An O atom (neighbours In at 2.06 Å (which has 6 O), In at 2.07 Å (5 O), In at 2.09 Å (5 O)) in non-crystalline InGaZnO4 formed by cooling at 3 kelvin per picosecond (pristine, quenched model 2, 1 eV broadening, energies calibrated against the measured ZnO peak) was studied in r2SCAN with a full core hole (remark: such values missed their lab check; a learned potential made the glass), where its oxygen K-edge absorption peak energy (5th of 5 peaks) equals 545.3 eV.